HSE06 hybrid DFT gives a Ga_{Sn}-Al_{Sn} pair in rutile SnO2 (space group No. 136) (charge -1, spin 1/2, about Cs symmetry, nucleus: Sn with 6 O at 2.06 to 2.09 Å, 4.75 Å from the atom with the most spin) (remark: the isotropic part lacks core polarization) an isotropic ¹¹⁹Sn hyperfine coupling a of 15.4 MHz and an axial ¹¹⁹Sn hyperfine coupling b (A∥ = a + 2b) of 0.49 MHz.